Computed values

According to HSE06, the (001) rock-salt potassium bromide surface (16.4 Å slab) has a conduction band minimum below the vacuum level of 1.31 eV. Experiment gives KBr (Fm-3m) an electron affinity of 0.8 eV.